Calculated properties

Crystal	System	Method	Remark	Result
bare Ir(111)	ordered monolayer of the phosphonic acid C11H25O3P (R-PO(OH)2 → RPO3H* + ½ H2, R = undecyl), 5.24 molecules per nm², 1 per cell	BEEF-vdW on rev-vdW-DF2 geometries	not checked against measurements; a thicker slab probably binds a little more strongly	grafting energy per molecule from the vapour onto the ungrafted surface (favourable when negative) -1.11 eV
hexagonal 4H-SiC(0001) with one OH per top-layer Si	ordered monolayer of the aminosilane C15H36N2Si (O-H* + R-SiMe2(NMe2) → O-SiMe2R* + HNMe2, R = 11-aminoundecyl), packing density 2.04 molecules/nm², 1 per supercell	optB88-vdW on rev-vdW-DF2 geometries	not checked against measurements; on the hexagonally stacked one of this polytype's two terraces	grafting energy per molecule from the vapour onto the ungrafted surface (favourable when negative) -1.64 eV
bare Pt(111) substrate	ordered monolayer of the sulfonic acid C12H26O3S (R-SO3H → RSO3* + ½ H2, R = dodecyl), packing density 5 molecules/nm², 1 per supercell	rev-vdW-DF2	not checked against measurements; includes a rearrangement of the surface	grafting energy per molecule from the vapour onto the ungrafted surface (favourable when negative) -1.30 eV; SAM formation energy per area vs the unfunctionalized surface and gas-phase precursor (favorable when negative) -6.5 eV/nm²
pristine AlN(10-10)	ordered monolayer of the carboxylic acid C7H6O2 (R-COOH → RCOO* + H*, R = phenyl, H* on a surface anion), packing density 3.24 molecules/nm², 1 per supercell	r2SCAN+rVV10 on rev-vdW-DF2 geometries	not checked against measurements	grafting energy per molecule from the vapour onto the ungrafted surface (favourable when negative) -5.15 eV
bare Au(111) substrate	ordered monolayer of the alkyne C8H6 (R-C≡CH → RCC* + ½ H2, R = phenyl), packing density 4.58 molecules/nm², 2 per supercell	optB88-vdW on rev-vdW-DF2 geometries	not checked against measurements; without the herringbone reconstruction	grafting energy per molecule from the vapour onto the ungrafted surface (favourable when negative) -0.29 eV
pristine (110) surface of rutile SnO₂	ordered monolayer of the sulfonic acid C12H26O3S (R-SO3H → RSO3* + H*, R = dodecyl, H* on a surface anion), packing density 4.66 molecules/nm², 2 per supercell	BEEF-vdW on rev-vdW-DF2 geometries	not checked against measurements; sensitive to the slab's thickness; not every molecule is bonded to the surface	grafting energy per molecule from the vapour onto the ungrafted surface (favourable when negative) -2.40 eV
pristine GaN(10-10)	ordered monolayer of the thiol C12H10S (R-SH → RS* + H*, R = biphenyl-4-yl, H* on a surface anion), packing density 2.43 molecules/nm², 2 per supercell	BEEF-vdW on rev-vdW-DF2 geometries	not checked against measurements	grafting energy per molecule from the vapour onto the ungrafted surface (favourable when negative) -2.97 eV
pristine RuAl(110)	ordered monolayer of the carboxylic acid C19H38O2 (R-COOH → RCOO* + ½ H2, R = octadecyl), packing density 5.32 molecules/nm², 2 per supercell	BEEF-vdW on rev-vdW-DF2 geometries	not checked against measurements; r2SCAN+rVV10's magnetism here may be an artefact	grafting energy per molecule from the vapour onto the ungrafted surface (favourable when negative) -2.10 eV; work function of the surface without the monolayer 4.91 eV
pristine (110) surface of rutile TiO₂	ordered monolayer of the sulfonic acid C10H5F17O3S (R-SO3H → RSO3* + H*, R = 1H,1H,2H,2H-perfluorodecyl, H* on a surface anion), packing density 3.49 molecules/nm², 2 per supercell	r2SCAN+rVV10 on rev-vdW-DF2 geometries	not checked against measurements; sensitive to the slab's thickness	grafting energy per molecule from the vapour onto the ungrafted surface (favourable when negative) -2.82 eV
bare Nb(110) substrate	ordered monolayer of the thiol C18H38S (R-SH → RS* + ½ H2, R = octadecyl), packing density 5.21 molecules/nm², 2 per supercell	BEEF-vdW on rev-vdW-DF2 geometries	not checked against measurements	grafting energy per molecule from the vapour onto the ungrafted surface (favourable when negative) -3.40 eV; work function of the surface without the monolayer 4.68 eV
bare Re(0001) substrate	ordered monolayer of the carboxylic acid C19H38O2 (R-COOH → RCOO* + ½ H2, R = octadecyl), packing density 5.08 molecules/nm², 1 per supercell	optB88-vdW on rev-vdW-DF2 geometries	not checked against measurements	grafting energy per molecule from the vapour onto the ungrafted surface (favourable when negative) -3.53 eV
bare tetragonal SrTiO3(001), SrO-ended	ordered monolayer of the alcohol C10H5F17O (R-OH → RO* + H*, R = 1H,1H,2H,2H-perfluorodecyl, H* on a surface anion), 3.3 molecules per nm², 1 per cell	BEEF-vdW on rev-vdW-DF2 geometries	not checked against measurements	grafting energy per molecule from the vapour onto the ungrafted surface (favourable when negative) -1.95 eV
bare Ni(111)	ordered monolayer of the amine C8H19N (R-NH2 → RNH2*, R = octyl), 3.85 molecules per nm², 1 per cell	BEEF-vdW on rev-vdW-DF2 geometries	not checked against measurements	grafting energy per molecule from the vapour onto the ungrafted surface (favourable when negative) -0.79 eV; work function of the surface without the monolayer 5.28 eV
pristine (110) surface of rutile GeO₂	ordered monolayer of C6H6O (R-OH → RO* + H*, R = phenyl, H* on a surface anion), packing density 4.2 molecules/nm², 3 per supercell	BEEF-vdW on rev-vdW-DF2 geometries	not checked against measurements; sensitive to the slab's thickness; protons moved, so the layer isn't quite the equation's product	grafting energy per molecule from the vapour onto the ungrafted surface (favourable when negative) -0.93 eV
bare hexagonal La2O3(0001)	ordered monolayer of the thiol C4H10S (R-SH → RS* + H*, R = butyl, H* on a surface anion), 2.99 molecules per nm², 2 per cell	rev-vdW-DF2	not checked against measurements; includes a rearrangement of the surface	grafting energy per molecule from the vapour onto the ungrafted surface (favourable when negative) -1.37 eV; SAM formation energy per area vs the unfunctionalized surface and gas-phase precursor (favorable when negative) -4.1 eV/nm²
clean wurtzite ZnO(10-10) slab	ordered monolayer of the phosphonic acid C2H7O3P (R-PO(OH)2 → RPO3H* + H*, R = ethyl, H* on a surface anion), packing density 2.98 molecules/nm², 1 per supercell	r2SCAN+rVV10 on rev-vdW-DF2 geometries	not checked against measurements	grafting energy per molecule from the vapour onto the ungrafted surface (favourable when negative) -3.73 eV
bare Ta(110) substrate	ordered monolayer of the alkyne C8H6 (R-C≡CH → RCC* + ½ H2, R = phenyl), packing density 5.21 molecules/nm², 2 per supercell	rev-vdW-DF2	not checked against measurements	grafting energy per molecule from the vapour onto the ungrafted surface (favourable when negative) -3.81 eV; SAM formation energy per area vs the unfunctionalized surface and gas-phase precursor (favorable when negative) -19.9 eV/nm²; work function of the surface without the monolayer 5.00 eV
bare Co(0001) substrate	ordered monolayer of the carboxylic acid C12H24O3 (R-COOH → RCOO* + ½ H2, R = 11-hydroxyundecyl), packing density 4.76 molecules/nm², 1 per supercell	BEEF-vdW on rev-vdW-DF2 geometries	not checked against measurements	grafting energy per molecule from the vapour onto the ungrafted surface (favourable when negative) -1.53 eV; work function of the surface without the monolayer 5.14 eV
bare Pd(111) substrate	ordered monolayer of the amine C18H39N (R-NH2 → RNH2*, R = octadecyl), packing density 5.09 molecules/nm², 1 per supercell	rev-vdW-DF2	not checked against measurements; r2SCAN+rVV10's magnetism here may be an artefact	grafting energy per molecule from the vapour onto the ungrafted surface (favourable when negative) -2.15 eV; SAM formation energy per area vs the unfunctionalized surface and gas-phase precursor (favorable when negative) -10.9 eV/nm²; work function of the surface without the monolayer 5.60 eV
bare θ-TaN(0001), ending in Ta	ordered monolayer of the phosphonic acid C18H39O3P (R-PO(OH)2 → RPO3H* + ½ H2, R = octadecyl), packing density 3.36 molecules/nm², 1 per supercell	r2SCAN+rVV10 on rev-vdW-DF2 geometries	not checked against measurements; the uncoated surface has a lower, rebuilt form; a packing that reacted further is lower, so the layer may not last	grafting energy per molecule from the vapour onto the ungrafted surface (favourable when negative) -4.49 eV
bare Al(111)	ordered monolayer of the phosphonic acid C12H11O3P (R-PO(OH)2 → RPO3H* + ½ H2, R = biphenyl-4-yl), 3.63 molecules per nm², 1 per cell	r2SCAN+rVV10 on rev-vdW-DF2 geometries	not checked against measurements; a thicker slab binds a little more weakly	grafting energy per molecule from the vapour onto the ungrafted surface (favourable when negative) -3.16 eV
bare Ag(111) substrate	ordered monolayer of the carboxylic acid C12H24O3 (R-COOH → RCOO* + ½ H2, R = 11-hydroxyundecyl), packing density 5.56 molecules/nm², 2 per supercell	optB88-vdW on rev-vdW-DF2 geometries	not checked against measurements	grafting energy per molecule from the vapour onto the ungrafted surface (favourable when negative) -1.81 eV
bare α-Al2O3(1-102)	ordered monolayer of the sulfonic acid C6H6O3S (R-SO3H → RSO3* + H*, R = phenyl, H* on a surface anion), 2.74 molecules per nm², 2 per cell	optB88-vdW on rev-vdW-DF2 geometries	not checked against measurements	grafting energy per molecule from the vapour onto the ungrafted surface (favourable when negative) -3.93 eV
bare Rh(111) substrate	ordered monolayer of the carboxylic acid C12H22O2 (R-COOH → RCOO* + ½ H2, R = undec-10-enyl), packing density 4.02 molecules/nm², 1 per supercell	optB88-vdW on rev-vdW-DF2 geometries	not checked against measurements	grafting energy per molecule from the vapour onto the ungrafted surface (favourable when negative) -2.09 eV
bare CoSi2(111), ending in a Si-Co-Si trilayer	ordered monolayer of the thiol C6H6S (R-SH → RS* + ½ H2, R = phenyl), packing density 4.1 molecules/nm², 2 per supercell	r2SCAN+rVV10 on rev-vdW-DF2 geometries	not checked against measurements	grafting energy per molecule from the vapour onto the ungrafted surface (favourable when negative) -1.64 eV; work function of the surface without the monolayer 5.34 eV
pristine m-ZrO₂(001)	ordered monolayer of the sulfonic acid C10H5F17O3S (R-SO3H → RSO3* + H*, R = 1H,1H,2H,2H-perfluorodecyl, H* on a surface anion), packing density 2.48 molecules/nm², 2 per supercell	BEEF-vdW on rev-vdW-DF2 geometries	not checked against measurements; the surface may rebuild to a lower form; includes a rearrangement of the surface	grafting energy per molecule from the vapour onto the ungrafted surface (favourable when negative) -3.04 eV
pristine TiN(100)	ordered monolayer of the alcohol C4H10O (R-OH → RO* + ½ H2, R = butyl), packing density 3.2 molecules/nm², 2 per supercell	r2SCAN+rVV10 on rev-vdW-DF2 geometries	not checked against measurements	grafting energy per molecule from the vapour onto the ungrafted surface (favourable when negative) -1.82 eV; work function of the surface without the monolayer 2.79 eV
pristine MgO(100)	ordered monolayer of the thiol C4H10S (R-SH → RS* + H*, R = butyl, H* on a surface anion), packing density 3.79 molecules/nm², 1 per supercell	r2SCAN+rVV10 on rev-vdW-DF2 geometries	not checked against measurements; protons moved, so the layer isn't quite the equation's product	grafting energy per molecule from the vapour onto the ungrafted surface (favourable when negative) -0.77 eV
bare Ti(0001) substrate	ordered monolayer of the phosphonic acid C10H6F17O3P (R-PO(OH)2 → RPO3H* + ½ H2, R = 1H,1H,2H,2H-perfluorodecyl), packing density 3.37 molecules/nm², 1 per supercell	optB88-vdW on rev-vdW-DF2 geometries	not checked against measurements; r2SCAN+rVV10's magnetism here may be an artefact; a packing with broken molecules is lower, so the layer may not last; without spin, though the layer may be magnetic	grafting energy per molecule from the vapour onto the ungrafted surface (favourable when negative) -5.26 eV
bare Ru(0001) substrate	ordered monolayer of the thiol C18H38S (R-SH → RS* + ½ H2, R = octadecyl), packing density 4.54 molecules/nm², 2 per supercell	optB88-vdW on rev-vdW-DF2 geometries	not checked against measurements	grafting energy per molecule from the vapour onto the ungrafted surface (favourable when negative) -4.18 eV
bare WC(0001), ending in W	ordered monolayer of the carboxylic acid C19H38O2 (R-COOH → RCOO* + ½ H2, R = octadecyl), packing density 4.55 molecules/nm², 1 per supercell	r2SCAN+rVV10 on rev-vdW-DF2 geometries	not checked against measurements; a carboxylate has bent over, and binds through its carbon too	grafting energy per molecule from the vapour onto the ungrafted surface (favourable when negative) -3.54 eV
bare Mo(110) substrate	ordered monolayer of the thiol C11H25NS (R-SH → RS* + ½ H2, R = 11-aminoundecyl), packing density 4.09 molecules/nm², 2 per supercell	r2SCAN+rVV10 on rev-vdW-DF2 geometries	not checked against measurements	grafting energy per molecule from the vapour onto the ungrafted surface (favourable when negative) -3.66 eV; work function of the surface without the monolayer 4.77 eV